## W on Ga's site with added H near the interface of amorphous Al2O3 on β-Ga2O3(-201), 7.0 Å into the β-Ga2O3 from interface 1
HSE06 results
remark: one site in one model; the passivant doesn't stay bonded at the defect; not checked against measurements
binding energy (positive if bound) relative to interstitial H 4.3 Å into the β-Ga2O3 (Fermi level at mid-gap of β-Ga2O3): -0.80 eV